{"formula": "magnesium metasilicate (MgSiO3)", "sg": "#12", "case": "(1 0 0)-oriented surface, 20.7-Å-thick slab", "xc": "MACE-MPA-0 (machine-learned potential)", "surface energy [J/m2]": 0.86}
{"formula": "elemental silver (Ag)", "case": "(1 1 0)-oriented surface, 4.2-Å-thick slab", "xc": "DFT (LDA)", "surface energy [J/m2]": 1.39, "experiment": "Ag (Fm-3m): mean surface energy = 1.14 J/m²"}
{"formula": "cinnabar-type CdTe", "sg": "P3221", "case": "(10-10) surface, 9.3 Å film", "xc": "DFT-PBE", "surface energy [J/m2]": 0.27}
{"formula": "TiTaRu2 (1 1 0)", "sg": "#123", "case": "4.3-Å-thick slab", "xc": "DFT-PBEsol", "surface energy [J/m2]": 2.47}
{"formula": "B2 NiMn (1 1 0)", "case": "6.2-Å-thick slab", "xc": "MACE-MPA-0 (machine-learned potential)", "surface energy [J/m2]": 1.65}
{"formula": "FeBiI (1 0 0)", "sg": "#31", "case": "5.6-Å-thick slab", "xc": "DFT-PBEsol", "surface energy [J/m2]": 0.50}
{"formula": "MAX-phase Ta2GaC (11-20)", "case": "6.2-Å-thick slab", "xc": "DFT-PBEsol", "surface energy [J/m2]": 2.89}
{"formula": "HfSiC2 (11-20)", "sg": "#160", "case": "4.9-Å-thick slab", "xc": "DFT (LDA)", "remark": "doubtful: it includes the strain energy of another functional's geometry", "surface energy [J/m2]": 2.24}
{"formula": "In3Al2As2Sb3", "sg": "Imm2", "case": "(100) surface, 6.7 Å film", "xc": "DFT-r2SCAN", "remark": "doubtful: it includes the strain energy of another functional's geometry", "surface energy [J/m2]": 0.58}
{"formula": "Rb2CaHfSe4 (0 1 0)", "sg": "#12", "case": "4.0-Å-thick slab", "xc": "DFT-PBEsol", "surface energy [J/m2]": 0.28}
{"formula": "B27 iron monoboride (0 0 1)", "case": "4.0-Å-thick slab", "xc": "DFT (LDA)", "remark": "doubtful: it includes the strain energy of another functional's geometry", "surface energy [J/m2]": 3.59}
{"formula": "BaMg2Sb2 (10-11)", "sg": "#164", "case": "11.2-Å-thick slab", "xc": "DFT (LDA)", "remark": "doubtful: it includes the strain energy of another functional's geometry", "surface energy [J/m2]": 0.83}
{"formula": "alpha-zirconium monosilicide (1 0 0)", "sg": "#62", "case": "3.5-Å-thick slab", "xc": "DFT (LDA)", "remark": "doubtful: it includes the strain energy of another functional's geometry", "surface energy [J/m2]": 2.64}
{"formula": "monoclinic indium germanate (1 1 0)", "case": "10.6-Å-thick slab", "xc": "DFT-PBE", "surface energy [J/m2]": 0.74}
{"formula": "η-TiNi3 (0001)", "sg": "#194", "case": "18.7-Å-thick slab", "xc": "EAM (force field)", "surface energy [J/m2]": 1.73}
{"formula": "barium carbonate (BaCO3)", "sg": "#62", "case": "(0 0 1)-oriented surface, 13.3-Å-thick slab", "xc": "DFT (LDA)", "surface energy [J/m2]": 0.65}